Calculated properties

According to r2SCAN meta-GGA, Mo2VSe5Te in Cm, #8 has a magnetization M of 0.10 μB per atom.
At the DFT (PBEsol) level, the (001) face of YMoN3 in C2/c, #15 (film 11.5 angstroms in thickness) shows an ionization potential (IP) of 5.72 eV.
According to B3PW91, SnSb2Te4 in R-3m, #166 has a computed max. energy gap near EF of 0.888 eV and a computed gap between the highest occupied and lowest unoccupied levels of 0.888 eV.
At the r2SCAN meta-GGA level, SrPb3Cu2O4F4 in Amm2 shows a formation enthalpy of -1.89 eV/atom.
According to HSE06 hybrid DFT, antimony replacing tellurium (site 2 of 5) in Hg7Se2Te5 in P1, #1 (substitution level 1/10) has a computed gap between the highest occupied and lowest unoccupied levels of 0.000 eV.
At the r2SCAN meta-GGA level, Cd substituting for Zn in ZnIn3AsTe4 in P1 (1 in 4) shows a substitution energy of 0.05 eV.
At the r2SCAN meta-GGA level, a neutral palladium vacancy (site 4 of 5) in WPd12In3 in P4/mmm, #123 (periodic cell with 32 atoms) shows an electronic density of states near the Fermi level (within about 0.4 eV) of 0.490 states/eV per atom.
According to r2SCAN meta-GGA, a neutral Ne interstitial in CuMnSnSe4 in Imma (28-atom cell) has an electronic density of states near the Fermi level (within about 0.4 eV) of 0.293 states/eV per atom, a spin polarization near the Fermi level of 61.04 %, a net magnetic moment of the simulation cell (spin only) of 15.55 Bohr magnetons and a maximum atom-resolved spin moment of 4.228 Bohr magnetons.
According to SevenNet-0 (machine-learned potential), Ba7GaBi2O2 in I4/mmm, #139 has a formation enthalpy of -1.40 eV/atom.
According to r2SCAN meta-GGA, lead replacing arsenic (site 2 of 2) in Cs2As3 in Fmmm, #69 (substitution level 1/18) has a substitution energy of 0.77 eV.
At the DFT (PBEsol) level, rhodium replacing manganese in CrB-type MnB (substitution level 1/12) shows an electronic density of states near the Fermi level (within about 0.4 eV) of 0.623 states/eV per atom, a spin polarization near the Fermi level of 17.23 %, a net magnetic moment of the simulation cell (spin only) of 18.3 Bohr magnetons and a maximum atom-resolved spin moment of 1.850 Bohr magnetons.
At the r2SCAN meta-GGA level, a neutral As vacancy (site 1 of 2) in TaNb5As2P4 in P1 (48-atom cell) shows an average nearest-neighbor outward relaxation at the defect site of -0.004 Å and a largest displacement of a host atom of 0.059 Å.
According to OFR2, a neutral Cd vacancy (site 1 of 6) in Cd3ZnS4 in P3m1 (48-atom cell) (remark: doubtful: the moment doesn't fit the electron count, so bands are partly filled on this k-mesh) has a net magnetic moment of the simulation cell (spin only) of 0.728 Bohr magnetons and a maximum atom-resolved spin moment of 0.102 Bohr magnetons.
According to r2SCAN meta-GGA, ZrCoSiGe in R3m, #160 has a lattice constant a of 3.842 Å and a cell parameter along the c axis of 14.14 Å.
At the DFT (PBEsol) level, a (110) film of WRh8 (about 11 Å thick ({100} on the underlying cubic axes), with Pd for the outermost Rh) shows an average nearest-neighbor distance ⟨dNN⟩ of 2.636 Å, a height difference Δz between the highest and lowest atoms of 9.545 Å and a nearest-neighbour distance from a substitution site to the rest of the slab of 2.673 Å.
According to DFT-LDA, tin replacing antimony (site 4 of 6) in a sheet of Sb2SSeTe (substitution level 1/18) (remark: doubtful: the cells may differ in a second way, such as a distortion that only some of them made, so their differences needn't come from the stated change) has a workfunction of 5.23 eV.